Computed values

PtTa2Se6 in C2/m
functional: rVV10
volume per atom: 23.1 Å³/atom

NiPt4 in #87
functional: MEAM (force field)
volume per atom: 14.3 Å³/atom